Q: What does r2SCAN+rVV10 give for the etch step (*O)3Si(OSi(CH3)3) + HCl(g) → (*O)3SiCl + Si(CH3)3(OH)(g) (HCl replacing OSi(CH3)3) on amorphous SiO₂ bearing 2.1 trimethylsiloxy groups and 2.1 OH groups per nm² (at the Si that starts bonded to O at 1.59, O at 1.61, O at 1.65 and O at 1.65 Å, whose 1.59 Å bond breaks, 1.45 nm² cell) (remark: one patch of a glass that a learned potential made; one site of one small amorphous model)?
A: The E_HOMO (slab, before reaction, vs. vacuum) is -7.00 eV, the LUMO level of the slab before the etch step (E_vac = 0) is -1.40 eV, the vacuum-aligned highest occupied level of the product slab, free of gaseous products is -7.19 eV and the lowest unoccupied eigenvalue of the reacted slab, referenced to the vacuum level, with no gas-phase products present is -1.52 eV.